r²SCAN gives InSi (P-43n) a heat of formation of 0.38 eV atom⁻¹. r²SCAN gives sodium potassium fluorosilicate (KNaSiF6) (P321) a heat of formation of -3.36 eV atom⁻¹. G₀W₀@HSE06 with spin-orbit coupling gives SrGa2Sb2 (P63/mmc) (start: HSE06) a classification margin from one-shot GW of 0.52 eV, a signed inversion gap at the G0W0 level (negative when bands are inverted) of 0.52 eV and a persistent inversion energy in the single-shot GW approximation of 0.52 eV. r²SCAN+D4 gives diarsenic tritelluride (As2Te3) (P2_1/c) a calculated density of 5.64 g cm⁻³ and an E_hull (compound itself excluded from the hull) of 20 meV atom⁻¹. When As2Te3 (P21/c) is measured, the density is 6.1 g/cm³. PBEsol gives Y4InN5 (I4/m) a bulk modulus B of 168 GPa. r²SCAN predicts that PtAu2ZrO5 (Pm) has a maximum magnetic moment on an individual atom of 0.13 μB, a magnetic polarization J of 0.00 T, a Fermi-level spin polarization magnitude of 24 % and an energy advantage of parallel spin alignment over the best alternative arrangement of 21 meV per magnetic atom. r²SCAN+rVV10 predicts that Mg3O2Se (P6_3/mcm) has a heat of formation of -2.16 eV atom⁻¹. r²SCAN+rVV10 predicts that Nb3S4 (P6_3mc) has a calculated density of 5.45 g cm⁻³, an E_hull (compound itself excluded from the hull) of 91 meV atom⁻¹, a cohesive energy of 5.88 eV atom⁻¹ and a density of states at the Fermi energy of 0.33 per eV per atom. r²SCAN gives HfTaFe4 (F-43m) a bulk modulus B of 178 GPa. r²SCAN+rVV10 predicts that LiAc2AgAs2Te (R3m) has a G of 28 GPa and a Young modulus of 71.6 GPa. r²SCAN gives RaRhCuH6 (P312) a heat of formation of -0.31 eV atom⁻¹. r²SCAN+rVV10 predicts that Mn2HfSe4 (Cmmm) has a maximum magnetic moment on an individual atom of 4.33 μB, a magnetic polarization J of 0.00 T and an energy advantage of parallel spin alignment over the best alternative arrangement of -86 meV per magnetic atom. r²SCAN+rVV10 predicts that ZrC2O5 (P-1) has a heat of formation of -2.12 eV atom⁻¹. r²SCAN+rVV10 predicts that Sn2Nb2O5 (C2/m) has a cell volume per atom of 16.7 Å^3/atom. r²SCAN gives Al4GeC2 (Pnma) a cell volume per atom of 15.1 Å^3/atom. r²SCAN gives ThMn2AlGe (I4mm) a maximum magnetic moment on an individual atom of 3.64 μB, a magnetic polarization J of 0.00 T, a Fermi-level spin polarization magnitude of 0.00 % and an energy advantage of parallel spin alignment over the best alternative arrangement of -48 meV per magnetic atom.